{"formula": "a-Ga-Zn-O (cation ratio Ga:Zn = 1:1)", "case": "Ga atom (neighbours O at 1.84, 1.84, 1.85 and 1.87 Å; nearest metal Ga at 3.18 Å; 3.1 Å from the defect) at interstitial H (charge 0; as H on metal; nearest metals Zn at 1.7 Å, Zn at 2.0 Å, Ga at 3.0 Å, Ga at 3.1 Å and Ga at 3.1 Å)", "xc": "HSE06 on r²SCAN geometries", "remark": "a learned potential made the glass; this method's Ga and In couplings were 30 to 70% too small in two measured radicals; the isotropic part lacks core polarization; this form is never the stable one in HSE06", "isotropic component of the ⁶⁹Ga hyperfine coupling tensor [MHz]": -13.3, "⁶⁹Ga principal HFCC (smallest in magnitude) [MHz]": -12.2, "⁶⁹Ga hyperfine tensor eigenvalue of second-largest magnitude [MHz]": -13.4, "largest-magnitude principal value of the ⁶⁹Ga hyperfine tensor [MHz]": -14.2}